Calculated properties

Crystal	Space group	System	Functional	Remark	Result
(110)-oriented tetragonal Mg-Sc-Ru compound MgSc3Ru2 surface	P4/mmm	9.1 Å film	r²SCAN	-	work function φ 3.88 eV
trigonal scandium indium gallium nitride (Sc4InGa3N8)	P3m1	neutral vacant Sc site (site 4 of 4), 48-atom cell, from the pure elements	r²SCAN	-	E_form 9.97 eV
trigonal Zn5CdS4Te2	P3m1	substitutional P impurity at the S site (site 4 of 4), 1 in 16	AM05	doubtful: it includes the strain energy of another functional's geometry	ΔE_sub 2.02 eV
tetragonal calcium lanthanum nitride (CaLa4N4)	I4/m	(001) surface, 10.5 Å film	AM05	-	DOS within ~0.2 eV of EF 0.522 states/eV per atom
tetragonal Pt-Ag compound PtAg3	I4/mmm	substitutional Cu impurity at the Ag site (site 1 of 2), 1 in 24	r²SCAN	-	lattice constant a 4.057 Å; c 8.009 Å; avg. dopant–NN distance (12 neighbors) 2.815 Å; relative variation of the volume per atom -0.917 %
tetragonal Sr-Ca-Ag compound SrCaAg2	P4/mmm	substitutional Y impurity at the Sr site, 1 in 8	HSE06	-	ΔE_sub 0.06 eV
(110)-oriented orthorhombic Ru-Co-Ni compound RuCo4Ni surface	Amm2	5.3 Å film	HSE06	-	work function φ 4.21 eV
(101)-oriented tetragonal Mo4BSi surface	P4/mcc	3.7 Å film	PBEsol	-	work function φ 4.18 eV